Calculated properties

formula & space group & case & functional & remark & result \\
\hline
w-AlN & - & complex of a Ti substitutional on Al and a Ca substitutional on Al (Ti_{Al}–Ca_{Al}), net charge 0 e & r2SCAN & - & Bader charge of N (one atom 1.3 Å from the defect's centre) -1.96 e; Bader charge of N (one atom 2.0 Å from the defect's centre) -2.17 e; Bader charge of N (one atom 2.7 Å from the defect's centre) -2.31 e; Bader charge of N (one atom 2.8 Å from the defect's centre) -2.31 e; Bader charge of Al (one atom 2.8 Å from the defect's centre) 2.40 e; Bader charge of N (mean over 2 atoms 3.0 Å from the defect's centre) -2.15 e \\
bare cubic TaN(100), distorted & - & surface N atom (bonded to 5 Ta, and to Mo of the adsorbate; 0.6 Å below the adsorbate-free surface's top heavy atom) beside reacted MoOCl4 (split into Cl4Mo (on N and Ta) and O (on Ta)), coverage 0.65 per nm² & r2SCAN on r2SCAN+rVV10 geometries & the thin slab distorts; the surface is metastable, as it has a lower form; other products may be lower & Bader charge of N (ground state) -1.74 e; Bader charge of N (with the core hole, counting its charge) -1.45 e \\
0.25 ML O(fcc)/Ir(111)-(2×2) & - & N atom (bonded to H and 2 C, and to Ir of the surface; donating an H bond to O) of intact adsorbed HNEt2, adsorption density 0.98 nm⁻² & r2SCAN on r2SCAN+rVV10 geometries & - & Bader charge of N (ground state) -1.10 e; Bader charge of N (with the core hole, counting its charge) -1.17 e; adsorbate's gain of Bader electrons with the core hole (which overstates the charge transfer) 0.43 \\
amorphous InGaZnO4 bearing 6.9 OH groups per square nanometer & - & N atom (in C6H17HfN2O; bonded to 2 C and Hf, and to Ga of the surface) of the adsorbed product of the step O-Hf(NEtMe)3* + H2O → O-Hf(NEtMe)2(OH)* + HNEtMe (earlier: Hf(NEtMe)4 binds at O-H and loses NEtMe as HNEtMe), adsorption density 0.86 nm⁻² & r2SCAN on r2SCAN+rVV10 geometries & one small patch, and a learned potential made the glass; the surface is metastable, as it has a lower form; the product may have lower forms & Bader charge of N (ground state) -1.29 e; Bader charge of N (with the core hole, counting its charge) -1.21 e; adsorbate's gain of Bader electrons with the core hole (which overstates the charge transfer) 0.28 \\
adsorbate-free Ru (0001) facet & - & N atom (bonded to 2 C and Zr, and to Ru of the surface; one of 3 alike) of intact adsorbed Zr(NEtMe)4, adsorption density 0.63 nm⁻² & r2SCAN on r2SCAN+rVV10 geometries & - & Bader charge of N (ground state) -1.22 e; Bader charge of N (with the core hole, counting its charge) -1.19 e; adsorbate's gain of Bader electrons with the core hole (which overstates the charge transfer) 0.65 \\
beta-Si3N4 & P63/m & Au on Si's site, charge -3 & r2SCAN & - & Bader charge of N (one atom 2.0 Å from the defect's centre) -2.04 e; Bader charge of N (one atom 2.1 Å from the defect's centre) -2.03 e; Bader charge of N (one atom 2.3 Å from the defect's centre) -2.16 e; Bader charge of N (one atom 2.5 Å from the defect's centre) -2.18 e; Bader charge of Si (one atom 2.5 Å from the defect's centre) 3.04 e; Bader charge of Si (one atom 2.7 Å from the defect's centre) 3.08 e \\